Simulation summary

Calculations on the band of the antisymmetric C-H stretch of CH3 bonded to Si (18 modes per cell) on amorphous SiO2 with surface trimethylsilyloxy (2.1 nm⁻²) and OH (2.1 nm⁻²) species (1.5 nm² surface cell) with rev-vdW-DF2 (remark: not checked against measurements; one small patch, and a learned potential made the glass) yield an IR intensity per cell from the dynamic dipole normal to the surface of 25 km/mol. With DFT (PBEsol), we obtain for the band of the symmetric C-H stretch of CH3 bonded to N (2 modes per cell) at the reacting site after the step SiMe3(NMe2) → SiMe3* + NMe2* on bare AlN(10-10) (0.9 nm² cell) (remark: not checked against measurements; the product may have lower forms) an IR intensity per cell from the dynamic dipole normal to the surface of 16 km/mol. Calculations on the band of the symmetric C-H stretch of CH3 bonded to O (one mode per cell) at the reacting site after the step N-H* + Hf(MeCp)2Me(OMe) → N-Hf(MeCp)2(OMe)* + CH4 on β-Si3N4(0001) with 6.0 NH2/nm² and 6.0 NH/nm² (1.5 nm² surface cell) with r2SCAN+rVV10 (remark: not checked against measurements; the product may have lower forms) yield an IR intensity per cell from the dynamic dipole normal to the surface of 4.6 km/mol. With DFT (PBEsol), we obtain for the band of the umbrella of GeH3 bonded to Ge (one mode per cell) at the reacting site before the step GeH3* → GeH* + H2(g) (at the two atoms of one dimer (Ge-GeH3 and Ge-H)) on otherwise H-covered Ge(001)-2×1 (2.6 nm² cell) (remark: not checked against measurements) an IR intensity per cell from the dynamic dipole normal to the surface of 93 km/mol.